Computed values

When KAg2As [Pmmn] is calculated with HSE06 with spin-orbit coupling, the spin–orbit lowering of the HSE06 gap Eg is 0.00 eV. We ran HSE06 with spin-orbit coupling on Pb₃CdTe₄ [Pm-3m] and found that its spin–orbit lowering of the HSE06 gap Eg is 0.00 eV. We ran HSE06 with spin-orbit coupling on Li₂HfAs₂ [P-3m1] and found that its spin–orbit lowering of the HSE06 gap Eg is 0.00 eV.